Calculated properties

ZB indium(III) phosphide, P vacancy defect neighboring Sn on the In site (Vac(P)–Sn(In)), charge +2, atom: P with 3 In at 2.57 to 2.59 Å and 1 Sn at 2.61 Å, 2.6 Å from the defect | HSE06 ΔSCF on r2SCAN geometries (remark: such values missed their lab check, which had only other elements; one k-point can split like atoms by about 0.3 eV) | E_B(P 2p) − E_B(P 2p, perfect crystal): 0.48 eV